When TlAgV2O6 in C2/c is calculated with r²SCAN + SOC, the energy separation of the spin-split valence bands is 0.00 meV, the valence-band linear Rashba/Dresselhaus spin-splitting coefficient is 0.00 eV Å, the spin-splitting energy ΔE (CB) is 0.00 meV and the spin-splitting coefficient α for conduction electrons is 0.00 eV Å.